triclinic LiMn2O6P [No. 2]
functional: the learned potential PET-OMATPES
MLIP energy of the lowest competing structure found relative to the crystal (both relaxed with the same MLIP): -9 meV per atom

Mn3Cr2O8 [R-3m]
functional: the learned potential PET-OMATPES
MLIP energy of the lowest competing structure found relative to the crystal (both relaxed with the same MLIP): -153 meV per atom